Calculated properties

Crystal  Space group  System  Theory  Remark  Result
Ti4SnC2Se  No. 187  at 5 gigapascals  PBEsol  -  volume 13.4 Å³/atom
Tl4RuO4  No. 12  -  HSE06  -  largest spin moment on one atom 1.599 μB
TiS3  P21/m  +3% shear strain between [010] and [001]  MACE-MPA-0+D3(BJ) (machine-learned potential)  doubtful  energy relative to the unstrained cell 1.266 meV/atom; shear stress 0.795 GPa
RbPbBr3  No. 167  -  HSE06  -  calculated smallest direct gap 2.848 eV
Ga3Al5PAs7  Pm  -  r²SCAN  -  hole mass (harmonic mean over directions) 0.227 m_e
Al2B3P4As  No. 160  -  SevenNet-l3i5 (machine-learned potential)  without LO-TO splitting  top optical phonon 796 cm-1
V2ClI5  Amm2  -  optPBE-vdW  -  density of states within about 0.2 eV of the Fermi level 0.657 states/eV per atom; spin polarisation near the Fermi level 99.57 %; largest spin moment on one atom 1.928 μB
Ta2Co2AlBi  No. 122  -  vdW-DF2  -  volume 18.6 Å³/atom
ZnSnO3  R-3c  -  HSE06  -  lattice constant a 5.309 Å; lattice constant c 14.07 Å; density 6.734 g/cm³; mean distance to the nearest neighbour 1.954 Å
IrNi  No. 141  -  HISS  -  calculated band gap 0.00 eV
Hf2ZrSnSe8  C2/m  -  rev-vdW-DF2  -  volume 26.0 Å³/atom
InSbTe2  No. 74  -  PET-OMAD-S (machine-learned potential)  -  bulk modulus 45 GPa